{"compound": "Mg4P6ON12(211) surface", "space_group": "I-43m", "system": "terminated by a half layer of N, with N beneath, from the bulk band edges", "method": "HSE06", "electron affinity [eV]": 1.86}
{"compound": "AgInSeS(010) surface", "space_group": "Cc", "system": "InSeS-terminated, with Ag beneath, from the bulk band edges", "method": "r2SCAN+rVV10", "electron affinity [eV]": 5.16}